DFT results

Task: estimate the WC result for As₄BeGeSiZn [I4̄].
Answer: calculated smallest direct gap 1.141 eV